Computed values

amorphous 4:2:3 indium-gallium-zinc oxide, O atom (bonded to 1 In, 1 Ga and 2 Zn; 2.46 Å from the defect) at interstitial H (charge -1; as H on metal; nearest metals Ga at 1.6 Å, Zn at 2.0 Å, In at 2.7 Å, Zn at 3.0 Å and Zn at 3.3 Å); HSE06 on r2SCAN geometries (remark: such values missed their lab check; a learned potential made the glass; usually not the lowest form at this charge); ¹⁷O C_Q: -2.56 MHz
amorphous HfO2 with 6.7 OH per 100 Å² of surface, reaction [C6H6N]* + Hf(OtBu)4 → OtBu* + [C6H6N]Hf(OtBu)3 (Hf(OtBu)4 = tetrakis(tert-butoxo)hafnium) at a full inhibitor layer of aniline (bound by aniline + OH* → C6H6N* + H2O; 4.2 per nm²), less one molecule per cell,, 1.19 nm² cell, gas at 10 Pa; transition-state theory on optB88-vdW//r2SCAN+rVV10 (remark: not checked against measurements; an unconfirmed saddle; crowded by its periodic images; one patch of a glass that a learned potential made; with estimated vibrations); log10 of the net rate per site in s⁻¹ at 150 °C, ignoring competing reactions: -11.5; log10 of the net rate per site in s⁻¹ at 250 °C, ignoring competing reactions: -10.3; log10 of the net rate per site in s⁻¹ at 350 °C, ignoring competing reactions: -9.6
surface dissociation step SiF3N(CH3)2* + * → SiF2N(CH3)2* + F* on Ni/Si-terminated NiSi(111); RPBE//rev-vdW-DF2 (remark: not checked against measurements); reaction energy E_rxn, non-interacting separate adsorbates: -1.25 eV
Ga-Zn-O in the amorphous phase (Ga:Zn at. ratio 1:1), O atom (bonded to 3 Ga; 3.68 Å from the defect) at an O vacancy holding two H (charge +2; as one H on metal and a hydroxyl; the missing O was bonded to 2 Ga and 2 Zn; nearest metals Ga at 1.8 Å, Zn at 2.6 Å, Zn at 2.9 Å, Ga at 3.0 Å and Zn at 3.1 Å); LAK on r2SCAN geometries (remark: such values missed their lab check; a learned potential made the glass); ¹⁷O C_Q: 5.10 MHz